Computed values

| Formula | Space group | Functional | Result |
|---|---|---|---|
| tetragonal SnTiZr2Pb4O12 | I4mm | MACE-MPA-0+D3(BJ) (machine-learned potential) | frequency of the highest optical mode at Γ in the computed cell 795.6 cm-1 |
| monoclinic ICl3F12 | Cm | PET-MAD-S 1.6+D3(BJ) (machine-learned potential) | frequency of the highest optical mode at Γ in the computed cell 736.4 cm-1; E_mix (ref. IF3 and ClF3, both Cmc21) 8.796 meV atom⁻¹ |